Within rev-vdW-DF2, ruthenium tetroxide (RuO4) [C2/c, No. 15] (-0.75% equibiaxial strain in (100)) is found to have a calculated band gap of 2.32 eV.
Within rSCAN, cubic zinc selenide (-1.5% equibiaxial strain in (110)) is found to have a calculated band gap of 1.86 eV. In the lab, unstrained ZnSe (zincblende, F-43m) shows a band gap of 2.82 eV (0 K).